PBEsol on HSE06 geometries predicts that Fe on Ga's site next to Li on Ga's site in wurtzite GaN (P63mc) (charge -1, spin 3, about Cs symmetry) (remark: a state with opposed spins is lower; not HSE06's ground state; not a gapped ground state in this method) has a net unpaired spin on all iron atoms combined of 3.81 electrons, a net unpaired spin on all gallium atoms combined of 0.18 electrons, a net unpaired spin on all lithium atoms combined of 0.04 electrons and a net unpaired spin on all nitrogen atoms combined of 1.98 electrons.